Calculations on MgLa2FeO6 (C2/m, monoclinic) (at p = 6 GPa) with PBEsol+U+SOC yield a density of states within about 0.2 eV of the Fermi level of 0.507 states/eV per atom, a largest spin moment on one atom of 1.645 μB and a largest orbital moment on one atom, in size of 0.062 μB.
With WC, we obtain for AuCd2SnBi (P3m1) a density of states within about 0.2 eV of the Fermi level of 0.472 states/eV per atom.
Calculations on TiV2Ta3Ge3 (Amm2, orthorhombic) ([001], [100] shear strain component = +2.25%) with PBEsol yield a density of states within about 0.2 eV of the Fermi level of 0.870 states/eV per atom, a spin polarisation near the Fermi level of 18.61 %, a largest spin moment on one atom of 0.794 μB, an energy relative to the unstrained cell of 3.033 meV/atom and a shear stress of 2.786 GPa.
With HSE06, we obtain for Sc4In3Se (Cmmm, orthorhombic) (with the lattice vectors of Sc4In3Te) a density of states within about 0.2 eV of the Fermi level of 0.559 states/eV per atom.
Calculations on ordered Ge2.5Si0.5C2 (Imm2, orthorhombic) (at p = 3 GPa) with PBEsol yield a density of states within about 0.2 eV of the Fermi level of 0.268 states/eV per atom.
With PBEsol, we obtain for Pb2ZnSnTe4 (P2/m, monoclinic) a density of states within about 0.2 eV of the Fermi level of 0.169 states/eV per atom.
With LDA, we obtain for PtNO2F6 (Cmmm, orthorhombic) (at p = 2 GPa) a density of states within about 0.2 eV of the Fermi level of 0.868 states/eV per atom and a largest spin moment on one atom of 0.000 μB.
With HSE06, we obtain for CaPdP (P6_3/mmc, hexagonal) a density of states within about 0.2 eV of the Fermi level of 0.400 states/eV per atom.
Calculations on LuIrAl (P-62m, hexagonal) (biaxially strained by -3.6% in the (0001) plane, cell otherwise fixed) with PBEsol yield a density of states within about 0.2 eV of the Fermi level of 0.634 states/eV per atom, an energy relative to the unstrained cell of 45.87 meV/atom and a mean in-plane stress, positive in tension of -12.18 GPa.
With r²SCAN+rVV10, we obtain for Co2SSe2 (R-3m) a density of states within about 0.2 eV of the Fermi level of 0.579 states/eV per atom.
Calculations on Cu2NiSn (R3m, rhombohedral) (at p = 5 GPa) with HSE06 yield a density of states within about 0.2 eV of the Fermi level of 0.310 states/eV per atom.
Calculations on RhCo3Ag3Cu (P-4m2) (-1.5% biaxial strain in the (110) plane) with PBEsol yield a density of states within about 0.2 eV of the Fermi level of 1.092 states/eV per atom, a spin polarisation near the Fermi level of -68.76 %, a largest spin moment on one atom of 1.764 μB, an energy relative to the unstrained cell of 5.321 meV/atom and a mean in-plane stress, positive in tension of -4.102 GPa.
With AM05, we obtain for TiMo4 (I4/m, tetragonal) a density of states within about 0.2 eV of the Fermi level of 0.621 states/eV per atom.
Calculations on Zr4MoN4 (I4/m, tetragonal) with r²SCAN+rVV10 yield a density of states within about 0.2 eV of the Fermi level of 0.205 states/eV per atom.
With revTPSS, we obtain for Ti5Al (P-62m, hexagonal) a density of states within about 0.2 eV of the Fermi level of 0.840 states/eV per atom.
With LDA, we obtain for W2Nb2C3 (C2/m, monoclinic) a density of states within about 0.2 eV of the Fermi level of 0.415 states/eV per atom.
With PBEsol, we obtain for niobium metal (Im-3m, cubic) (biaxially strained by +1.6% in the (110) plane, cell otherwise fixed) a density of states within about 0.2 eV of the Fermi level of 1.571 states/eV per atom, a mean Fermi velocity of 5.441 10⁵ m/s, an energy relative to the unstrained cell of 9.807 meV/atom and a mean in-plane stress, positive in tension of 5.846 GPa.
Calculations on MnP-type nickel germanide ((001) biaxial strain, ε = +1%) with r2SCAN yield a density of states within about 0.2 eV of the Fermi level of 0.263 states/eV per atom and a mean in-plane stress, positive in tension of 2.448 GPa.
With r²SCAN+SOC, we obtain for Ba2OsP2 (I4/mmm) (at 4 GPa) a density of states within about 0.2 eV of the Fermi level of 0.413 states/eV per atom, a largest spin moment on one atom of 0.367 μB and a largest orbital moment on one atom, in size of 0.232 μB.
Calculations on V6CO2 (P-31m, trigonal) with r2SCAN yield a density of states within about 0.2 eV of the Fermi level of 0.765 states/eV per atom, a shear modulus (Hill average) of 93.62 GPa, a Young's modulus (Hill average) of 249.8 GPa, an elastic constant C11 of 355.1 GPa, an elastic constant C12 of 188.9 GPa and an elastic constant C13 of 201.9 GPa.
With LDA, we obtain for Ca2AgHgAs2 (P-6m2, hexagonal) a density of states within about 0.2 eV of the Fermi level of 0.240 states/eV per atom.
With TM, we obtain for MnCo2 (Fd-3m, cubic) a density of states within about 0.2 eV of the Fermi level of 0.973 states/eV per atom, a spin polarisation near the Fermi level of -67.85 % and a largest spin moment on one atom of 3.490 μB.
Calculations on Fe4CoNi3 (P4/mmm) with r2SCAN yield a density of states within about 0.2 eV of the Fermi level of 0.670 states/eV per atom, a spin polarisation near the Fermi level of -61.29 % and a largest spin moment on one atom of 2.957 μB.
Calculations on Mn8Ge (I4/mmm, tetragonal) ((001) biaxial strain, ε = +0.8%) with r2SCAN yield a density of states within about 0.2 eV of the Fermi level of 1.068 states/eV per atom, an energy relative to the unstrained cell of 0.924 meV/atom and a mean in-plane stress, positive in tension of 1.852 GPa.
With r²SCAN+D3(BJ), we obtain for ThSi2-type YSi2 (I41/amd) a density of states within about 0.2 eV of the Fermi level of 0.402 states/eV per atom.
Calculations on Ta2Mo2CN3 (P3m1) (+0.5% uniaxial strain along [0001]) with PBEsol yield a density of states within about 0.2 eV of the Fermi level of 0.317 states/eV per atom, an energy relative to the unstrained cell of 0.556 meV/atom and a uniaxial stress, positive in tension of 3.599 GPa.
With rev-vdW-DF2, we obtain for Ti2WGe2 (P4/mbm, tetragonal) a density of states within about 0.2 eV of the Fermi level of 0.408 states/eV per atom.
Calculations on TiNiGe (P-6m2, hexagonal) (with the lattice vectors of TiIrGe) with HSE06 yield a density of states within about 0.2 eV of the Fermi level of 0.262 states/eV per atom and a spin polarisation near the Fermi level of -2.02 %.
Calculations on TiMn2Fe5 (I4/mmm) (-3% biaxial strain in the (001) plane) with r2SCAN (remark: doubtful) yield a density of states within about 0.2 eV of the Fermi level of 0.702 states/eV per atom, a spin polarisation near the Fermi level of -36.68 %, a largest spin moment on one atom of 3.484 μB, an energy relative to the unstrained cell of 19.77 meV/atom and a mean in-plane stress, positive in tension of -8.937 GPa.
With vdW-DF-C09, we obtain for RbIrSbO6 (P312) (+1.8% shear strain between [11-20] and [0001]) a density of states within about 0.2 eV of the Fermi level of 0.693 states/eV per atom, a spin polarisation near the Fermi level of 34.19 % and a largest spin moment on one atom of 0.661 μB.
With PBEsol, we obtain for Hf4N3 (R-3m, rhombohedral) ((0001) biaxial strain, ε = +1.5%) a density of states within about 0.2 eV of the Fermi level of 0.386 states/eV per atom, an energy relative to the unstrained cell of 8.487 meV/atom and a mean in-plane stress, positive in tension of 6.866 GPa.
Calculations on MnCuNi2Al4 (P4/mmm) with r2SCAN yield a density of states within about 0.2 eV of the Fermi level of 0.317 states/eV per atom, a spin polarisation near the Fermi level of 1.72 % and a largest spin moment on one atom of 2.990 μB.